DFT results

Compound  Space group  Functional  Result
GeSi2O6  C222  PET-MAD-S 1.6+D3(BJ) (machine-learned potential)  V/N 14.4 Å3/atom
Na6ZnGe2  C2/m  PET-OMAD-S (machine-learned potential)  V/N 24.8 Å3/atom
GaAlO3  R3c  PBE  effective mass of electrons 0.33 mₑ
Mg2Zn2S3Se  P3m1  revPBE  mh* (harmonic average over directions) 0.446 mₑ